DFT results

[r2SCAN+rVV10] a free-standing (111) film of 6 cation layers cut from monoclinic (P21/c) ZrO2, bare (remark: not checked against measurements): mean bond length in cation plane 1 from each surface, averaged over both sides = 2.115 angstrom, mean bond length in cation plane 2 from each surface, averaged over both sides = 2.139 angstrom, mean bond length in cation plane 3 from each surface, averaged over both sides = 2.141 angstrom